Computed values

tetragonal MgLa12Al3 in P4/mmm, no. 123, neutral point defect Va_Al (site 1 of 2), cell size N_atoms = 32 / r2SCAN / average outward relaxation of the first-neighbor shell around the defect 0.041 Å / largest atomic shift in the host crystal 0.082 Å
tetragonal Dy2Pd2Cd in P4/mbm, no. 127 / PBEsol+U / volume 21.2 A^3/atom